Calculated properties

* Sn3Pd2Sr2 (C2/m, no. 12): DFT-r2SCAN avg. Bader vol. (Sr) 20.5 Å^3, avg. Bader vol. (Pd) 25.0 Å^3, avg. Bader vol. (Sn) 28.8 Å^3
* Mg8CaSr3 (R3m, no. 160): DFT-r2SCAN avg. Bader vol. (Sr) 24.4 Å^3, avg. Bader vol. (Ca) 19.1 Å^3, avg. Bader vol. (Mg) 34.5 Å^3